Computed values

K2GaAs2 [P21/c] by r2SCAN+rVV10 → electron effective mass at 19° from the c axis 0.76 m_0, electron effective mass along the b axis 0.84 m_0, m_e* (19° from a*) 2.2 m_0
Cu₃(SeO₃)₂Cl₂ [C2/m] by r2SCAN+rVV10 → electron effective mass along the b axis 0.63 m_0, [101]-direction electron mass 6.6 m_0, electron effective mass m_e* at 12° to [101̄] 13 m_0
La₄FeSb₂S₁₀ [Pbcm] by r2SCAN meta-GGA → m_e*[001] 1.1 m_0, electron effective mass along the b axis 10 m_0, electron effective mass along a 17 m_0
SrRh₂(P₂O₇)₂ [P1̄] by r2SCAN meta-GGA → electron effective mass m_e* at 3° to [11̄1̄] 0.68 m_0, electron effective mass m_e* at 12° to [011̄] 2.3 m_0, m_e* (25° from a*) 14 m_0
KTl₃Cr₂O₈ [P3̄m1] by r2SCAN meta-GGA → ab-plane effective electron mass 1.4 m_0, m_e*[001] 3.0 m_0
C₁₆H₁₄O₂S [P1̄] by r2SCAN+rVV10 → electron effective mass m_e* at 4° to [011] 6.8 m_0, m_e* at 26° from b 7.8 m_0, m_e* (8° from a*) 35 m_0
C₅H₆N₂ [P2₁2₁2₁] by r2SCAN+rVV10 → electron effective mass along a 1.5 m_0, m_e*[001] 2.6 m_0, electron effective mass along the b axis 14 m_0
copper(II) triflate [P1̄] by r2SCAN+rVV10 → electron mass 2° off the a-axis 16 m_0
Sr3(SeO3)2Cl2 [C2] by r2SCAN meta-GGA → electron effective mass along a 1.5 m_0, out-of-plane (⊥ ab) electron effective mass m* 1.8 m_0, electron effective mass along the b axis 1.9 m_0
AcHIBr [R3m] by r2SCAN+rVV10 → ab-plane effective electron mass 0.50 m_0, m_e*[001] 1.6 m_0
FrRb₂Au₃Sb₂ [R3̄m] by r2SCAN+rVV10 → ab-plane effective electron mass 0.25 m_0, m_e*[001] 0.50 m_0
lithium calcium borate [Pbca] by r2SCAN meta-GGA → m_e*[001] 0.50 m_0, electron effective mass along a 0.53 m_0, electron effective mass along the b axis 0.68 m_0
Li2SnSiS4 [Cm] by r2SCAN meta-GGA → electron effective mass at 9° from the c axis 0.33 m_0, electron effective mass along the b axis 1.1 m_0, m_e* (9° from a*) 2.3 m_0
K3InW2O9 [P-3m1] by r2SCAN meta-GGA → ab-plane effective electron mass 0.85 m_0, m_e*[001] 1.9 m_0
LaMnN₃ [P1̄] by r2SCAN meta-GGA → m_e* (26° from a*) 0.68 m_0, electron effective mass m_e* at 13° to [111] 1.1 m_0, electron effective mass at 18° from the normal to the ac plane 1.7 m_0
Sr₂V₂O₄(SeO₃)₃ [P2₁/c] by r2SCAN meta-GGA → m_e*[001] 9.6 m_0, electron effective mass along the b axis 12 m_0
SrAuF4 [I4/mcm] by r2SCAN meta-GGA → m_e*[001] 32 m_0
Bi₅Nb₃O₁₅ [Pnc2] by r2SCAN+rVV10 → m_e*[001] 0.58 m_0, electron effective mass along the b axis 0.59 m_0
K2TiSe3 [C2/c] by r2SCAN+rVV10 → electron effective mass at 3° from the c axis 0.48 m_0, m_e* (3° from a*) 7.1 m_0, electron effective mass along the b axis 19 m_0
TlSc(BO₃)₂ [R3̄] by r2SCAN meta-GGA → ab-plane effective electron mass 0.80 m_0, m_e*[001] 2.1 m_0
Bi₆FeNb₃O₁₈ [P1] by r2SCAN+U → electron effective mass along the b axis 1.9 m_0, electron effective mass along a 39 m_0
Sr3BiV3O12 [C2/m] by r2SCAN meta-GGA → electron mass 3° off the a-axis 2.2 m_0, electron effective mass along the b axis 3.1 m_0, electron effective mass along a direction 3° from the reciprocal axis c* 6.8 m_0
ZnScInSe₃ [Cmcm] by r2SCAN+rVV10 → electron effective mass along a 0.60 m_0, electron effective mass along the b axis 1.0 m_0, m_e*[001] 3.7 m_0
RbMgH₂F [P4/mmm] by r2SCAN meta-GGA → ab-plane effective electron mass 0.36 m_0, m_e*[001] 0.71 m_0
Tl₂Ge₂S₅ [C2/c] by r2SCAN+rVV10 → electron mass 4° off the a-axis 0.77 m_0, electron effective mass along the b axis 0.82 m_0, electron effective mass along a direction 4° from the reciprocal axis c* 5.2 m_0
TiSn(BO₃)₂ [R3̄] by r2SCAN meta-GGA → ab-plane effective electron mass 4.3 m_0, m_e*[001] 5.7 m_0
Mg₃SeS₂ [Immm] by r2SCAN meta-GGA → electron effective mass along the b axis 0.33 m_0, electron effective mass along a 0.35 m_0, m_e*[001] 0.35 m_0
C₁₂H₁₂CdCl₂N₂ [C2/c] by r2SCAN+rVV10 → m_e*[001] 2.9 m_0
K₂TlPaS₄ [P2/m] by r2SCAN+rVV10 → electron effective mass along the b axis 3.6 m_0
LiLa2WO6 [P21/c] by r2SCAN+U → electron effective mass along the b axis 2.6 m_0, electron effective mass m_e* at 27° to [101] 5.0 m_0, electron effective mass m_e* at 8° to [101̄] 27 m_0
Cs2TaCl4F2 [C2/m] by r2SCAN+rVV10 → electron effective mass along the b axis 11 m_0, electron effective mass along a 13 m_0
CdZn₂PBr₃ [Pm] by r2SCAN+rVV10 → electron effective mass m_e* at 11° to [101] 0.24 m_0, electron effective mass along the b axis 0.27 m_0, electron effective mass m_e* at 11° to [101̄] 0.28 m_0